DFT results

compound & symmetry & system & functional & remark & substitution energy [eV] \\
\hline
tetragonal AuAg$_{2}$Sn & I-4m2, No. 119 & substitutional Pt impurity at the Ag site (Pt$_{Ag}$) (site 1 of 2), 1 in 16 & SG4 & doubtful: it includes the strain energy of another functional's geometry & -0.37 \\
Sb2Te3 & Fdd2 & Sn substituting for Sb, 1 in 12 & SevenNet-l3i5 (machine-learned potential) & - & -0.32 \\
tetragonal Ga$_{2}$Te$_{5}$ & I4/m, No. 87 & substitutional Rh impurity at the Ga site (Rh$_{Ga}$), 1 in 8 & SCAN+rVV10 & doubtful: it includes the strain energy of another functional's geometry & 1.15 \\
orthorhombic ZnSiN$_{2}$ & Pna2$_{1}$, No. 33 & substitutional Fe impurity at the Si site (Fe$_{Si}$), 1 in 8 & optB88-vdW & doubtful: it includes the strain energy of another functional's geometry & 4.62 \\
tetragonal Hf$_{2}$TaPt$_{9}$ & P4/mmm, No. 123 & substitutional Ti impurity at the Hf site (Ti$_{Hf}$), 1 in 4 & DFT-r2SCAN & - & 0.71 \\
ZrTaIr2 & P4/mmm & Au substituting for Ir, 1 in 16 & vdW-DF2 & doubtful: it includes the strain energy of another functional's geometry & 1.45 \\
L12 Fe$_{3}$Ga & - & substitutional W impurity at the Fe site (W$_{Fe}$), 1 in 24 & AM05 & doubtful: it includes the strain energy of another functional's geometry & 1.03 \\
monoclinic Ge$_{2}$S$_{3}$Se & Cm, No. 8 & substitutional Te impurity at the Se site (Te$_{Se}$), 1 in 6 & vdW-DF3-opt2 & doubtful: it includes the strain energy of another functional's geometry & 0.48 \\